Computed values

We ran r²SCAN on orthorhombic AlPt3Fe2 (Cmmm) and found that its nearest-neighbour Pt–Al distance is 2.62 Å and its nearest-neighbour Fe–Pt distance is 2.63 Å.